formula; symmetry; case; theory; remark; result
GaAlS2Se; Cm; -; B1WC; -; "calculated max. energy gap near E_F 2.856 eV; calculated energy of the lowest unoccupied state relative to the highest occupied state 2.856 eV"
CsAuTe (cesium gold telluride); Pmma; -; HSE03+SOC; -; calculated lowest direct bandgap 1.605 eV
ordered Rb0.5K0.5MgH3; P4/mmm; Na substituting for K, 1 in 4; DFT-HSE06; doubtful: it includes the strain energy of another functional's geometry; substitutional energy 0.43 eV
Ir6Zn5Ge (iridium zinc germanide); Cmmm; -; PET-MAD-S 1.6 (machine-learned potential); -; formation energy per atom -0.23 eV atom⁻¹
LaCo2AsN; Cmcm; (100) surface, 3.7 Å film; WC; -; "D(E) averaged from about 0.2 eV below to about 0.2 eV above E_F 0.809 states/eV per atom; near-E_F spin polarization -40.75 %; largest on-site spin moment 0.666 μB"
Ta2Nb4As3P3; P1; Zr substituting for Nb (site 3 of 4), 1 in 16; DFT-r2SCAN; -; D(E) averaged from about 0.4 eV below to about 0.4 eV above E_F 0.291 states/eV per atom
K2NaBP2; C2/m; -; MACE-MPA-0 (machine-learned potential); -; formation energy per atom -0.42 eV atom⁻¹
BaCuGa2; Cmcm; -; DFT-PBEsol; -; formation energy per atom -0.38 eV atom⁻¹
lunar caustic (AgNO3); P21212; -; r2SCAN+SOC; -; calculated lowest direct bandgap 2.504 eV
CrRh; P4/mmm; -; PBEsol+DMFT; -; "largest screened d-shell local moment in the paramagnetic phase 0.755 μB; max. instantaneous d moment 2.261 μB; quasiparticle mass enhancement factor m*/m_b 1.679"
SrAuAs; P-6m2; neutral As-on-Au antisite, 24-atom cell, from the pure elements; rMS-RPBEl; doubtful: it includes the strain energy of another functional's geometry; energy of formation 1.02 eV
V2Se3 (vanadium selenide); P-1; (001)-oriented surface, 7.8 Å film; PET-OMat-S (machine-learned potential); not the ground state; surface energy per unit area 0.31 J m-2
LaLu5IrTe2 (lanthanum lutetium iridium telluride); Amm2; -; optPBE-vdW; -; average volume per atom 26.7 A^3/atom
intermetallic AgAuCuSn; P3m1; -; PET-OMat-S (machine-learned potential); without LO-TO splitting; highest-frequency Γ mode without LO–TO splitting 206 cm⁻¹
MgLaPd2Ge2 (magnesium lanthanum palladium germanide); -; (10-10) film, about 8 Å thick (on the ordered crystal's own axes); TM; -; D(E) averaged from about 0.2 eV below to about 0.2 eV above E_F 0.573 states/eV per atom
Rh2CuSi (rhodium copper silicide); Fm-3m; Ru substituting for Rh, 1 in 16; MACE-MPA-0 (machine-learned potential); -; substitutional energy 0.61 eV
PdAu2Sn2Sb2 (palladium gold tin antimonide); C2/m; -; DFT-PBEsol; -; formation energy per atom -0.26 eV atom⁻¹
Sr4Zn; Pm-3m; -; optB88-vdW; -; D(E) averaged from about 0.4 eV below to about 0.4 eV above E_F 1.256 states/eV per atom
CuP2O4H4; P21/c; -; AK13; -; largest on-site spin moment 0.710 μB
intermetallic Ga2Sn2Bi; P4/mbm; -; HSE12s; -; D(E) averaged from about 0.2 eV below to about 0.2 eV above E_F 0.445 states/eV per atom
GeS2; I-42d; Na substituting for Ge, 1 in 10; DFT-r2SCAN; -; substitutional energy 1.65 eV
zinc aluminate spinel; Fd-3m; Bi substituting for Al, 1 in 8; r2SCAN+rVV10; -; "calculated max. energy gap near E_F 2.472 eV; calculated energy of the lowest unoccupied state relative to the highest occupied state 2.472 eV"
intermetallic Ta2MoCo; P4/mmm; -; MACE-MPA-0 (machine-learned potential); -; formation energy per atom -0.15 eV atom⁻¹
YScPt4Al2; P-6m2; -; DFT-HSE06; -; D(E) averaged from about 0.4 eV below to about 0.4 eV above E_F 0.423 states/eV per atom